Relaxed structures from a DFT study of an O vacancy near the interface of Al2O3/SiO2 on Si(001)

They can include metastable forms and reference structures, such as a clean host or a free molecule. Learned potentials proposed many of the starting structures, and made any amorphous part.

A periodic cell (Al42H4O118Si118), relaxed in r2SCAN:
282
Lattice="10.8885 0 0 0 10.8885 0 -0.3053 0.1939 35.7492" pbc="T T T"
Si 0.74 6.223 0.24
Si 9.948 4.327 0.32
Si 9.235 9.402 0.359
Si 6.731 1.287 0.514
Si 3.601 3.507 0.514
Si 4.45 10.101 0.513
Si 1.992 1.731 0.591
O 7.43 6.037 0.598
Si 2.591 5.364 1.541
Si 5.468 8.251 1.47
Si 0.131 2.706 1.638
Si 10.815 8.079 1.564
Si 8.362 5.311 1.741
Si 5.429 2.737 1.796
Si 8.171 10.88 1.806
Si 2.898 0.129 1.984
Si 4.087 6.793 2.804
Si 1.389 9.464 2.947
Si 9.624 1.365 3.016
Si 1.385 4.068 3.104
Si 6.874 4.071 3.073
Si 9.55 6.814 3.106
Si 6.807 9.466 3.063
Si 4.231 1.424 3.333
Si 5.462 5.491 4.311
Si 2.776 8.118 4.305
Si 8.242 2.69 4.41
Si 0.026 5.427 4.445
Si 8.185 8.165 4.444
Si 0.068 10.857 4.361
Si 2.769 2.781 4.522
Si 5.54 10.822 4.522
Si 1.432 6.793 5.745
Si 1.396 1.342 5.776
Si 6.916 1.331 5.807
Si 9.556 4.065 5.804
Si 4.154 4.157 5.792
Si 6.805 6.804 5.762
Si 4.099 9.473 5.775
Si 9.578 9.54 5.764
Si 5.519 2.729 7.1
Si 8.179 5.447 7.124
Si 0.061 8.162 7.096
Si 2.757 10.871 7.124
Si 0.047 2.703 7.157
Si 2.775 5.473 7.161
Si 5.471 8.147 7.16
Si 8.25 10.88 7.178
Si 9.595 1.346 8.537
Si 4.144 1.363 8.455
Si 1.417 4.088 8.515
Si 6.834 4.092 8.492
Si 4.11 6.815 8.544
Si 9.578 6.809 8.471
Si 1.408 9.508 8.485
Si 6.861 9.513 8.514
Si 2.819 2.729 9.85
Si 8.219 2.752 9.824
Si 5.46 10.87 9.842
Si 5.459 5.43 9.872
Si 0.048 5.474 9.87
Si 2.747 8.177 9.891
Si 8.244 8.158 9.876
Si 0.068 10.841 9.865
Si 6.829 1.391 11.12
Si 1.474 1.313 11.153
Si 9.565 4.105 11.205
Si 6.836 6.793 11.194
Si 4.11 4.113 11.292
Si 1.397 6.841 11.291
Si 4.107 9.513 11.26
Si 9.638 9.479 11.277
Si 0.132 2.712 12.423
Si 8.22 10.947 12.421
Si 5.526 2.716 12.557
Si 8.164 5.451 12.574
Si 5.48 8.12 12.586
Si 2.747 10.875 12.63
Si 2.73 5.493 12.689
Si 0.089 8.146 12.783
Si 9.617 1.41 13.718
Si 6.874 9.605 13.752
Si 4.133 1.39 13.893
Si 1.294 4.057 13.944
Si 6.87 4.045 13.973
Si 9.501 6.701 14.047
Si 4.165 6.807 14.105
Si 1.471 9.596 14.197
Si 8.667 3.031 15.104
Si 8.383 8.491 15.11
Si 5.424 10.791 15.131
Si 2.925 2.928 15.184
Si 10.343 4.825 15.239
Si 10.572 10.805 15.249
Si 5.255 5.079 15.341
O 9.608 9.506 15.421
Si 3.213 8.519 15.46
O 4.03 4.043 15.626
O 4.407 9.607 15.624
H 6.074 0.503 16.324
O 8.286 2.195 16.487
O 2.324 2.339 16.587
H 10.743 5.125 16.643
O 7.685 8.345 16.594
O 10.447 0.649 16.718
O 5.82 5.358 16.84
O 2.952 8.149 17.056
Si 9.193 1.322 17.526
O 7.891 6.249 18.075
Si 8.076 7.835 18.053
Si 2.566 2.371 18.175
O 3.856 10.401 18.247
Si 6.513 5.417 18.285
O 8.329 0.268 18.378
O 9.814 2.432 18.529
Si 3.269 8.902 18.454
O 4.139 2.009 18.556
O 9.573 8.09 18.621
O 2.285 3.832 18.843
O 1.615 1.283 18.892
O 6.944 4.015 18.966
O 7.075 8.651 19.162
O 1.843 9.049 19.238
Si 4.332 0.602 19.328
O 5.666 6.152 19.405
O 4.202 8.275 19.571
Al 7.603 10.36 19.72
O 5.839 0.245 19.914
Si 9.935 2.721 20.089
Al 5.737 7.718 20.073
O 0.082 3.924 20.296
Si 1.7 4.046 20.345
Si 9.678 8.026 20.25
Al 1.527 1.029 20.591
Si 7.058 3.808 20.568
O 9.173 9.547 20.645
O 3.48 0.698 20.758
O 10.537 1.339 20.846
O 8.519 3.084 20.766
Si 1.551 8.788 20.778
O 2.138 5.439 20.939
O 8.914 6.799 20.875
O 0.261 7.879 20.86
O 5.884 2.827 21.039
O 2.14 2.682 21.242
O 7.801 0.466 21.331
Al 6.247 1.2 21.436
O 1.357 10.279 21.5
O 7.148 5.058 21.625
Al 9.494 10.972 21.677
O 6.06 7.952 21.766
O 2.516 8.17 21.944
Al 3.545 1.938 22.233
Al 8.795 5.637 22.152
Al 2.833 6.4 22.17
O 4.457 5.843 22.491
O 5.142 1.174 22.799
O 9.853 4.532 22.89
Al 6.248 5.99 23.025
Al 2.337 9.94 23.065
Al 5.56 8.645 23.248
O 10.022 10.862 23.283
O 2.579 0.84 23.376
O 3.35 3.177 23.546
O 8.061 6.463 23.543
O 4.04 9.562 23.522
O 2.309 5.84 23.777
Al 4.005 4.783 23.915
O 5.876 4.566 24.046
O 6.4 10.011 24.087
Al 4.929 11.016 24.176
O 0.496 2.485 24.26
O 5.786 7.288 24.294
Al 10.1 3.757 24.38
Al 10.188 1.171 24.5
Al 2.2 2.207 24.522
O -0.153 7.558 24.47
O 1.656 9.457 24.634
Al 1.022 6.298 24.845
Al 9.003 7.226 24.792
O 8.951 2.369 24.895
O 8.832 8.966 25.048
Al -0.148 9.299 25.246
O -0.079 4.985 25.428
Al 7.319 9.645 25.55
O 4.093 4.744 25.69
Al 3.127 9.412 25.696
O -0.132 0.191 25.774
Al 5.934 4.277 25.782
O 4.162 10.964 25.76
O 3.738 7.786 25.916
O 5.785 2.332 25.955
Al 5.381 7.214 26.016
O 2.666 2.194 26.231
Al 7.637 2.158 26.217
O 7.687 0.262 26.323
O 7.619 3.956 26.358
O 1.467 6.577 26.535
O 8.859 6.759 26.517
O 6.221 8.693 26.622
O 6.281 5.87 26.713
Al 4.337 1.739 26.826
O -0.164 9.1 27.073
Al 3.331 4.712 27.239
Al 0.267 5.356 27.213
Al 7.979 5.403 27.318
O 2.486 9.223 27.35
Al 0.146 11.005 27.52
O 1.649 4.236 27.553
Al 2.602 7.459 27.556
Al 9.592 7.942 27.737
O -0.077 2.089 27.77
Al 1.651 2.425 27.872
O 9.659 4.51 27.86
O 8.084 1.944 27.979
O 4.24 3.356 27.965
O 3.883 6.226 27.956
O 1.756 0.59 28.082
Al 8.102 10.995 28.067
O 8.174 8.921 28.236
O 4.356 0.74 28.421
Al 6.392 8.778 28.422
Al 9.445 2.874 28.515
O 10.567 6.634 28.496
Al 3.029 10.376 28.513
O 9.729 10.903 28.768
O 4.638 9.072 28.891
O 6.67 10.731 29.026
O 8.082 5.781 29.271
O 6.017 7.146 29.361
O 2.308 7.241 29.441
O 2.319 2.75 29.636
Si 5.468 0.722 29.719
Al 4.093 3.291 29.734
Al 9.903 5.321 29.675
Al 4.124 6.734 29.682
O 9.337 3.595 30.147
O 5.405 2.234 30.219
O 2.818 9.859 30.213
O 0.831 4.853 30.265
O 4.146 5.025 30.41
Si 7.1 6.488 30.384
Si 9.907 10.808 30.417
Si 4.319 9.254 30.525
O 9.614 9.267 30.743
O 0.55 11.024 30.684
Al 1.247 6.686 30.787
Si 1.454 3.441 30.904
O 10.237 6.648 31.006
O 5.117 10.593 30.959
O 8.952 1.009 31.061
O 7.819 7.66 31.221
O 4.369 7.823 31.171
Al 1.649 10.033 31.494
Al 9.53 2.576 31.608
O 6.589 5.575 31.615
Si 9.359 7.927 31.564
O 0.375 2.622 31.685
O 2.774 3.587 31.899
Si 3.459 5.054 31.986
O 2.329 6.14 32.045
O 1.131 8.359 31.983
O 2.489 10.844 32.725
O 8.864 3.054 33.099
O 4.578 5.171 33.11
O 9.728 8.084 33.13
Si 6.127 5.638 33.204
Si 0.432 8.204 33.501
O 6.969 4.565 34.025
O 6.2 7.041 34.035
O 0.744 9.605 34.223
Si 2.015 10.649 34.225
Si 8.134 3.505 34.432
O 0.821 6.957 34.449
O 1.509 1.145 34.888
H 3.703 3.915 34.856
O 3.2 9.869 35.005
H 9.548 10.403 35.039
O 7.334 2.253 35.135
O 7.808 8.624 35.381
O 5.303 0.424 35.65
Si 6.616 7.539 35.555

A periodic cell (Al42H4O118Si118), relaxed in HSE06:
282
Lattice="10.8885 0 0 0 10.8885 0 -0.3053 0.1939 35.7492" pbc="T T T"
Si 7.126 7.099 0.102
Si 0.839 6.342 0.329
Si 9.274 9.377 0.429
Si 6.74 1.221 0.526
Si 3.616 3.547 0.54
Si 10.041 4.536 0.498
Si 4.465 10.028 0.54
Si 2.011 1.77 0.62
Si 5.531 8.19 1.539
Si 2.653 5.416 1.597
Si 8.245 5.569 1.615
Si 0.013 8.162 1.644
Si 0.16 2.779 1.7
Si 5.466 2.756 1.766
Si 8.194 10.878 1.848
Si 2.943 0.152 2.005
Si 4.108 6.828 2.885
Si 9.632 1.416 3.032
Si 6.879 4.183 2.986
Si 1.425 9.543 3.016
Si 1.421 4.131 3.15
Si 9.549 6.882 3.099
Si 6.817 9.49 3.114
Si 4.262 1.476 3.332
Si 5.483 5.52 4.338
Si 0.078 0.037 4.394
Si 8.241 2.788 4.361
Si 0.018 5.487 4.446
Si 2.794 8.172 4.352
Si 2.8 2.825 4.539
Si 8.209 8.209 4.48
Si 5.552 10.875 4.539
Si 1.417 1.396 5.795
Si 6.934 1.408 5.784
Si 9.562 4.113 5.8
Si 4.177 4.193 5.815
Si 1.428 6.843 5.756
Si 6.829 6.837 5.78
Si 4.121 9.525 5.801
Si 9.597 9.593 5.785
Si 5.537 2.767 7.112
Si 8.197 5.484 7.139
Si 0.073 8.21 7.114
Si 2.771 10.916 7.14
Si 8.259 0.058 7.167
Si 0.056 2.755 7.157
Si 2.781 5.516 7.159
Si 5.492 8.188 7.168
Si 4.16 1.405 8.463
Si 9.608 1.394 8.535
Si 1.426 4.134 8.515
Si 6.848 4.13 8.501
Si 4.12 6.857 8.54
Si 9.591 6.851 8.478
Si 1.421 9.55 8.495
Si 6.877 9.568 8.507
Si 2.829 2.773 9.845
Si 8.231 2.789 9.827
Si 5.472 10.909 9.843
Si 0.06 5.516 9.872
Si 5.466 5.469 9.867
Si 2.761 8.214 9.891
Si 8.253 8.205 9.868
Si 0.073 10.883 9.862
Si 1.484 1.353 11.14
Si 6.839 1.427 11.119
Si 9.576 4.142 11.2
Si 6.843 6.835 11.18
Si 4.119 4.152 11.288
Si 1.411 6.878 11.286
Si 4.12 9.549 11.256
Si 9.647 9.518 11.271
Si 8.224 0.089 12.416
Si 0.142 2.747 12.411
Si 5.534 2.754 12.55
Si 8.168 5.488 12.555
Si 5.489 8.152 12.579
Si 2.753 10.913 12.612
Si 2.74 5.527 12.684
Si 0.1 8.183 12.765
Si 9.627 1.442 13.701
Si 6.881 9.63 13.748
Si 4.137 1.422 13.877
Si 1.303 4.088 13.931
Si 6.88 4.085 13.961
Si 9.513 6.731 14.016
Si 4.175 6.839 14.095
Si 1.476 9.631 14.17
Si 8.679 3.063 15.08
Si 8.4 8.509 15.092
Si 5.422 10.819 15.111
Si 2.931 2.957 15.173
Si 10.348 4.858 15.209
Si 10.577 10.83 15.224
Si 5.262 5.11 15.335
Si 3.212 8.553 15.434
O 9.628 9.522 15.375
O 4.035 4.076 15.59
O 4.401 9.64 15.602
H 6.067 0.535 16.301
O 8.3 2.227 16.462
O 2.34 2.378 16.581
H 10.739 5.169 16.612
O 7.73 8.345 16.582
O 10.439 0.66 16.695
O 5.809 5.362 16.843
O 2.934 8.178 17.023
Si 9.188 1.337 17.5
Si 8.085 7.827 18.044
O 7.88 6.247 18.063
Si 2.579 2.385 18.168
O 3.828 10.411 18.238
O 8.317 0.284 18.344
Si 6.504 5.42 18.286
Si 3.259 8.906 18.429
O 4.147 2.01 18.541
O 9.811 2.433 18.514
O 9.575 8.06 18.629
O 1.627 1.296 18.88
O 2.305 3.836 18.855
O 6.935 4.022 18.972
O 7.082 8.652 19.14
O 1.841 9.024 19.231
Si 4.324 0.605 19.312
O 5.671 6.156 19.41
O 4.21 8.273 19.519
Al 7.6 10.365 19.684
O 5.829 0.238 19.889
Si 9.941 2.715 20.071
Al 5.735 7.73 20.056
O 0.091 3.911 20.285
Si 9.669 8.023 20.257
Si 1.705 4.032 20.352
Al 1.533 1.023 20.574
Si 7.064 3.8 20.568
O 9.165 9.55 20.618
O 3.484 0.705 20.745
O 10.539 1.328 20.817
O 8.532 3.09 20.752
Si 1.555 8.774 20.771
O 8.915 6.804 20.905
O 0.253 7.889 20.866
O 5.899 2.814 21.039
O 2.14 5.417 20.959
O 2.136 2.666 21.245
O 7.791 0.465 21.289
Al 6.232 1.181 21.415
O 1.38 10.269 21.488
O 7.148 5.041 21.637
Al 9.478 10.977 21.644
O 6.036 7.979 21.744
O 2.517 8.147 21.931
Al 3.538 1.918 22.236
Al 8.79 5.626 22.164
Al 2.836 6.382 22.182
O 4.456 5.82 22.514
O 5.136 1.149 22.787
O 9.846 4.524 22.906
Al 6.244 5.948 23.05
Al 2.335 9.918 23.061
Al 5.554 8.623 23.245
O 9.986 10.876 23.25
O 2.585 0.816 23.38
O 4.03 9.532 23.525
O 3.34 3.154 23.55
O 8.049 6.433 23.561
O 2.31 5.825 23.788
Al 3.994 4.759 23.932
O 5.861 4.536 24.069
O 6.382 9.987 24.092
Al 4.911 10.991 24.165
O 0.488 2.46 24.257
O 5.781 7.268 24.292
Al 10.102 3.737 24.386
Al 10.171 1.151 24.487
Al 2.191 2.182 24.522
O -0.163 7.522 24.479
O 1.654 9.419 24.621
Al 8.993 7.197 24.805
O 8.949 2.356 24.906
Al 1.02 6.273 24.855
O 8.823 8.937 25.039
Al -0.152 9.255 25.241
O -0.076 4.962 25.435
Al 7.311 9.618 25.548
O -0.129 0.147 25.734
O 4.082 4.713 25.709
Al 3.125 9.387 25.688
O 4.147 10.944 25.749
Al 5.917 4.248 25.803
O 3.74 7.764 25.93
O 5.767 2.312 25.98
Al 5.383 7.193 26.015
Al 7.621 2.129 26.217
O 2.654 2.173 26.227
O 7.681 0.235 26.314
O 7.595 3.927 26.383
O 1.469 6.552 26.544
O 8.844 6.74 26.531
O 6.22 8.665 26.627
O 6.272 5.848 26.722
Al 4.314 1.71 26.83
O -0.163 9.061 27.051
Al 0.26 5.344 27.221
Al 3.313 4.689 27.255
Al 7.966 5.38 27.329
O 2.482 9.205 27.344
Al 0.16 10.988 27.471
O 1.633 4.218 27.567
Al 2.611 7.439 27.556
O -0.07 2.066 27.707
Al 9.588 7.927 27.742
O 9.639 4.506 27.841
Al 1.651 2.41 27.878
O 8.094 1.903 27.961
O 4.178 3.314 27.993
O 3.879 6.197 27.972
O 1.752 0.573 28.079
Al 8.106 10.959 28.06
O 8.166 8.908 28.229
O 4.344 0.701 28.416
Al 9.454 2.849 28.445
Al 6.387 8.755 28.43
O 10.55 6.612 28.509
Al 3.015 10.352 28.517
O 9.763 10.855 28.707
O 4.629 9.03 28.894
O 6.656 10.71 29.004
O 8.062 5.739 29.333
O 6.019 7.122 29.41
O 2.297 7.223 29.432
Si 5.456 0.69 29.711
O 2.266 2.724 29.677
Al 9.879 5.28 29.677
Al 4.114 6.712 29.696
Al 4.041 3.258 29.764
O 9.349 3.527 30.073
O 5.359 2.197 30.22
O 2.817 9.851 30.222
O 0.796 4.823 30.255
Si 9.944 10.726 30.348
O 4.116 5.002 30.439
Si 7.094 6.472 30.451
Si 4.311 9.228 30.522
O 9.701 9.168 30.638
Al 1.21 6.66 30.749
O 0.556 11.015 30.697
O 8.934 0.889 30.948
Si 1.394 3.426 30.938
O 5.126 10.554 30.949
O 10.231 6.603 31.025
O 7.835 7.665 31.238
O 4.341 7.804 31.178
Al 9.458 2.467 31.494
Al 1.663 10.043 31.522
Si 9.384 7.904 31.556
O 0.289 2.641 31.73
O 6.591 5.608 31.729
O 2.716 3.597 31.929
Si 3.397 5.07 31.995
O 2.254 6.135 32.029
O 1.137 8.382 32.006
O 8.415 2.809 32.77
O 2.503 10.859 32.752
O 4.481 5.303 33.133
O 9.74 8.113 33.115
Si 6.067 5.553 33.299
Si 0.436 8.244 33.514
O 6.66 4.266 34.024
Si 7.925 3.277 34.18
O 0.726 9.66 34.221
O 6.342 6.779 34.34
Si 2.021 10.67 34.252
O 0.828 7.033 34.505
O 9.155 4.104 34.849
O 1.544 1.173 34.923
H 3.674 3.978 34.876
O 3.176 9.855 35.045
H 9.49 10.344 35.036
O 7.373 2.068 35.111
O 7.901 8.475 35.561
O 5.309 0.358 35.694

A periodic cell (Al42H4O118Si118), relaxed in HSE06:
282
Lattice="10.8885 0 0 0 10.8885 0 -0.3053 0.1939 35.7492" pbc="T T T"
Si 9.947 4.326 0.338
Si 0.737 6.217 0.261
Si 9.229 9.384 0.376
Si 6.728 1.289 0.523
Si 3.595 3.505 0.539
Si 4.451 10.104 0.526
Si 1.99 1.727 0.608
O 7.42 6.028 0.62
Si 5.465 8.25 1.483
Si 2.584 5.361 1.562
Si 10.81 8.069 1.585
Si 0.13 2.705 1.652
Si 5.424 2.73 1.812
Si 8.359 5.306 1.758
Si 8.168 10.877 1.811
Si 2.895 0.124 1.999
Si 4.082 6.793 2.815
Si 9.622 1.361 3.023
Si 1.385 9.458 2.958
Si 1.38 4.064 3.118
Si 6.869 4.065 3.086
Si 9.546 6.806 3.123
Si 6.803 9.465 3.072
Si 4.226 1.42 3.346
Si 5.457 5.49 4.318
Si 2.773 8.115 4.314
Si 8.239 2.685 4.416
Si 0.065 10.854 4.366
Si 2.766 2.779 4.531
Si 0.021 5.421 4.457
Si 8.181 8.164 4.451
Si 5.537 10.817 4.53
Si 1.428 6.789 5.75
Si 1.392 1.338 5.78
Si 6.913 1.326 5.811
Si 9.551 4.059 5.81
Si 4.151 4.155 5.796
Si 6.801 6.801 5.766
Si 4.095 9.469 5.78
Si 9.575 9.537 5.767
Si 5.516 2.726 7.098
Si 8.175 5.444 7.125
Si 0.058 8.159 7.096
Si 2.754 10.868 7.125
Si 0.044 2.699 7.159
Si 2.771 5.47 7.162
Si 5.468 8.144 7.162
Si 8.247 10.877 7.178
Si 9.591 1.343 8.536
Si 4.142 1.361 8.452
Si 1.414 4.085 8.513
Si 6.83 4.088 8.49
Si 4.106 6.813 8.541
Si 9.575 6.806 8.469
Si 1.404 9.504 8.482
Si 6.858 9.511 8.511
Si 2.817 2.729 9.844
Si 8.216 2.749 9.819
Si 5.458 10.869 9.836
Si 5.455 5.427 9.864
Si 0.046 5.473 9.865
Si 2.744 8.175 9.886
Si 8.241 8.155 9.869
Si 0.063 10.837 9.858
Si 1.472 1.31 11.139
Si 6.825 1.389 11.113
Si 9.563 4.102 11.196
Si 6.831 6.79 11.182
Si 4.107 4.113 11.285
Si 1.395 6.839 11.282
Si 4.105 9.512 11.252
Si 9.635 9.476 11.268
Si 0.132 2.71 12.408
Si 8.216 10.942 12.409
Si 5.524 2.718 12.547
Si 8.16 5.45 12.557
Si 5.476 8.116 12.574
Si 2.743 10.876 12.614
Si 2.73 5.494 12.68
Si 0.089 8.146 12.768
Si 9.615 1.409 13.698
Si 6.87 9.597 13.74
Si 4.126 1.392 13.876
Si 1.294 4.055 13.926
Si 6.87 4.048 13.958
Si 9.499 6.7 14.021
Si 4.163 6.81 14.096
Si 1.468 9.597 14.175
Si 8.67 3.033 15.078
Si 8.387 8.486 15.094
Si 5.417 10.791 15.105
Si 2.926 2.933 15.173
Si 10.34 4.825 15.206
Si 10.569 10.802 15.224
Si 5.259 5.084 15.33
Si 3.207 8.526 15.445
O 9.621 9.493 15.37
O 4.032 4.05 15.592
O 4.398 9.613 15.602
H 6.07 0.509 16.291
O 8.296 2.204 16.465
O 2.336 2.361 16.584
H 10.734 5.129 16.61
O 7.715 8.349 16.587
O 10.432 0.634 16.695
O 5.819 5.348 16.833
O 2.942 8.165 17.041
Si 9.188 1.321 17.504
Si 8.081 7.837 18.049
O 7.882 6.255 18.062
Si 2.581 2.381 18.17
O 3.844 10.405 18.246
Si 6.508 5.421 18.278
O 8.317 0.274 18.354
Si 3.267 8.904 18.443
O 4.15 2.008 18.542
O 9.815 2.421 18.513
O 9.571 8.08 18.629
O 1.63 1.296 18.886
O 2.31 3.836 18.85
O 6.946 4.028 18.969
O 7.08 8.654 19.154
O 1.848 9.037 19.238
Si 4.33 0.606 19.319
O 5.666 6.158 19.395
O 4.21 8.277 19.544
Al 7.603 10.367 19.701
O 5.835 0.244 19.902
Si 9.944 2.716 20.068
Al 5.737 7.722 20.064
O 0.094 3.914 20.275
Si 1.708 4.039 20.345
Si 9.672 8.034 20.257
Al 1.537 1.032 20.581
Si 7.072 3.812 20.566
O 9.166 9.558 20.634
O 3.487 0.713 20.75
O 10.542 1.335 20.824
O 8.536 3.096 20.75
Si 1.558 8.787 20.778
O 8.92 6.81 20.896
O 0.255 7.901 20.865
O 5.904 2.828 21.036
O 2.138 5.427 20.951
O 2.14 2.678 21.244
O 7.796 0.473 21.305
Al 6.241 1.198 21.42
O 1.381 10.281 21.496
O 7.154 5.056 21.631
Al 9.485 10.987 21.661
O 6.046 7.954 21.759
O 2.514 8.158 21.94
Al 3.543 1.935 22.235
Al 8.794 5.642 22.163
Al 2.83 6.392 22.178
O 4.454 5.836 22.504
O 5.142 1.171 22.789
O 9.849 4.54 22.905
Al 6.244 5.984 23.033
Al 2.338 9.94 23.068
Al 5.559 8.641 23.245
O 10.001 10.897 23.267
O 2.588 0.838 23.381
O 3.349 3.174 23.547
O 4.039 9.557 23.51
O 8.059 6.467 23.552
O 2.308 5.841 23.785
Al 4.006 4.779 23.924
O 5.873 4.567 24.059
O 6.39 10.007 24.089
Al 4.917 11.01 24.163
O 0.497 2.484 24.269
O 5.781 7.288 24.293
Al 10.106 3.76 24.388
Al 10.181 1.176 24.503
Al 2.201 2.205 24.523
O -0.152 7.56 24.491
O 1.659 9.458 24.635
Al 9.002 7.229 24.799
O 8.957 2.381 24.913
Al 1.024 6.3 24.855
O 8.832 8.969 25.05
Al -0.146 9.295 25.262
O -0.078 4.99 25.435
Al 7.319 9.652 25.55
O 4.093 4.738 25.698
Al 3.126 9.416 25.702
O 4.158 10.966 25.75
O -0.137 0.186 25.77
Al 5.931 4.278 25.793
O 3.746 7.795 25.928
O 5.786 2.338 25.973
Al 5.387 7.218 26.015
O 2.665 2.192 26.23
Al 7.637 2.163 26.231
O 7.69 0.266 26.328
O 7.611 3.957 26.379
O 1.476 6.574 26.542
O 8.851 6.764 26.522
O 6.227 8.695 26.621
O 6.281 5.873 26.714
Al 4.332 1.743 26.828
O -0.17 9.107 27.081
Al 3.326 4.711 27.244
Al 0.267 5.36 27.217
Al 7.977 5.407 27.326
O 2.483 9.223 27.354
O 1.645 4.235 27.549
Al 0.139 11.017 27.519
Al 2.612 7.46 27.56
Al 9.586 7.947 27.735
O -0.076 2.089 27.771
Al 1.651 2.427 27.868
O 9.66 4.513 27.867
O 8.094 1.941 27.985
O 4.223 3.35 27.973
O 3.885 6.223 27.961
O 1.75 0.591 28.079
Al 8.106 10.992 28.072
O 8.174 8.935 28.233
O 4.347 0.734 28.418
Al 6.392 8.788 28.42
Al 9.45 2.875 28.52
O 10.561 6.637 28.487
Al 3.018 10.377 28.518
O 9.734 10.908 28.779
O 4.636 9.072 28.889
O 6.662 10.735 29.017
O 8.082 5.782 29.278
O 2.315 7.24 29.445
O 6.029 7.162 29.367
O 2.305 2.754 29.631
Si 5.458 0.716 29.712
Al 4.078 3.287 29.743
Al 9.906 5.327 29.672
Al 4.13 6.736 29.683
O 5.389 2.226 30.214
O 9.351 3.598 30.151
O 2.817 9.858 30.219
O 0.837 4.861 30.265
O 4.156 5.027 30.408
Si 7.107 6.499 30.389
Si 9.918 10.814 30.427
Si 4.318 9.252 30.518
O 0.558 11.023 30.703
Al 1.26 6.681 30.792
O 9.624 9.276 30.758
Si 1.456 3.45 30.9
O 10.255 6.658 30.997
O 5.118 10.587 30.952
O 8.968 1.017 31.069
O 7.844 7.659 31.222
O 4.37 7.825 31.165
Al 1.653 10.028 31.51
Al 9.541 2.583 31.619
O 6.583 5.601 31.621
Si 9.38 7.93 31.567
O 0.383 2.643 31.697
O 2.795 3.582 31.872
Si 3.474 5.049 31.98
O 2.34 6.128 32.047
O 1.142 8.353 32.001
O 2.486 10.838 32.742
O 8.878 3.041 33.117
O 4.587 5.152 33.111
O 9.742 8.074 33.133
Si 6.129 5.638 33.21
Si 0.44 8.198 33.516
O 6.994 4.573 34.012
O 6.183 7.03 34.059
O 0.749 9.599 34.237
Si 2.015 10.646 34.242
Si 8.141 3.504 34.439
O 0.817 6.956 34.473
O 1.51 1.139 34.908
H 3.698 3.927 34.884
O 3.201 9.873 35.022
H 9.549 10.371 35.05
O 7.326 2.269 35.151
O 7.803 8.606 35.403
Si 6.61 7.527 35.575
O 5.303 0.425 35.666
